First-principles data

Compound; System; Method; Remark; Result
amorphous ternary oxide containing indium and zinc in a mole ratio of 2 to 1; O atom (neighbours Zn at 1.94 Å (which has 4 O), Zn at 2.05 Å (4 O), In at 2.16 Å (6 O), In at 2.33 Å (6 O)), defect-free, melt-quenched sample 1, broadened by 1 eV, energy scale aligned to the experimental peak of ZnO; r²SCAN with a full core hole; "not checked against measurements; a learned potential made the glass"; O K-edge peak absorption cross section (single peak) 1.06 Mb
amorphous In-Ga oxide (In:Ga = 2:1); O atom (neighbours Ga at 1.92 Å (which has 5 O), In at 2.06 Å (6 O), In at 2.13 Å (6 O)), defect-free, quenched sample 3, 1 eV broadening, energy scale calibrated to ZnO's measured peak; r²SCAN with half a core hole; "not checked against measurements; a learned potential made the glass"; "X-ray absorption cross-section σ at O K-edge peak 1 of 2 0.85 Mb; O K-edge XAS peak cross-section (peak 2 of 2) 0.94 Mb"
a-InGaZnO4 (low density, 5.24 g/cc); "O atom (of a hydroxyl; neighbours Ga at 1.88 Å (which has 4 O), In at 2.18 Å (6 O); H at 0.969 Å; 0.97 Å from the defect) at interstitial H (charge +1; as a hydroxyl; nearest metals Ga at 2.4 Å, In at 2.6 Å, Zn at 2.7 Å, Ga at 2.9 Å and Zn at 3.4 Å), convolved with a 1 eV broadening function, energies calibrated on the observed peak of ZnO"; r²SCAN with half a core hole; "not checked against measurements; a learned potential made the glass"; "X-ray absorption cross-section σ at O K-edge peak 1 of 3 1.27 Mb; O K-edge XAS peak cross-section (peak 2 of 3) 1.03 Mb; O K-edge XANES intensity at the top of peak 3 of 3 (as a cross section) 0.62 Mb"
amorphous ternary oxide containing indium and zinc in a mole ratio of 1 to 3; "O atom (neighbours Zn at 1.99 Å (which has 4 O), Zn at 2.00 Å (4 O), Zn at 2.06 Å (4 O), In at 2.20 Å (4 O); 2.74 Å from the defect) at an O vacancy (charge +2; the missing O was bonded to 1 In and 3 Zn; nearest metals Zn at 2.3 Å, Zn at 2.3 Å, Zn at 2.5 Å, In at 2.5 Å and Zn at 3.1 Å), convolved with a 1 eV broadening function, energies calibrated on the observed peak of ZnO"; r²SCAN with half a core hole; "not checked against measurements; a learned potential made the glass; includes a lasting rearrangement of the glass"; "X-ray absorption cross-section σ at O K-edge peak 1 of 3 1.09 Mb; O K-edge XAS peak cross-section (peak 2 of 3) 0.88 Mb; O K-edge XANES intensity at the top of peak 3 of 3 (as a cross section) 0.71 Mb"
amorphous In-Zn oxide (In:Zn = 5:1); O atom (neighbours Zn at 1.93 Å (which has 4 O), Zn at 1.99 Å (4 O), In at 2.07 Å (6 O)), defect-free, quenched sample 2, 1 eV broadening, energy scale calibrated to ZnO's measured peak; r²SCAN with a full core hole; "not checked against measurements; a learned potential made the glass"; "X-ray absorption cross-section σ at O K-edge peak 1 of 5 0.89 Mb; O K-edge XAS peak cross-section (peak 2 of 5) 0.88 Mb; O K-edge XANES intensity at the top of peak 3 of 5 (as a cross section) 0.53 Mb; σ_peak (O K-edge, peak 4 of 5) 0.41 Mb; σ_peak (O K-edge, peak 5 of 5) 0.41 Mb"
amorphous Ga-Zn oxide (Ga:Zn = 1:5); "O atom (of a hydroxyl; neighbours Ga at 1.89 Å (which has 4 O), Zn at 1.96 Å (4 O); H at 0.988 Å; 0.99 Å from the defect) at interstitial H (charge +1; as a hydroxyl; nearest metals Ga at 2.3 Å, Zn at 2.6 Å, Ga at 2.7 Å, Zn at 2.9 Å and Zn at 3.1 Å), 1 eV broadening, energy scale calibrated to ZnO's measured peak"; r²SCAN with half a core hole; "not checked against measurements; a learned potential made the glass"; "X-ray absorption cross-section σ at O K-edge peak 1 of 2 1.73 Mb; O K-edge XAS peak cross-section (peak 2 of 2) 0.46 Mb"
amorphous ternary oxide containing gallium and zinc in a mole ratio of 5 to 1; "O atom (neighbours Ga at 1.81 Å (which has 4 O), Ga at 1.90 Å (3 O), Zn at 1.96 Å (4 O); 3.1 Å from the defect) at an O vacancy (charge 0; the missing O was bonded to 3 Ga; nearest metals Ga at 1.5 Å, Ga at 1.5 Å, Ga at 2.4 Å, Ga at 2.9 Å and Ga at 3.3 Å), convolved with a 1 eV broadening function, energies calibrated on the observed peak of ZnO"; r²SCAN with half a core hole; "not checked against measurements; a learned potential made the glass"; "X-ray absorption cross-section σ at O K-edge peak 1 of 3 1.02 Mb; O K-edge XAS peak cross-section (peak 2 of 3) 1.05 Mb; O K-edge XANES intensity at the top of peak 3 of 3 (as a cross section) 0.41 Mb"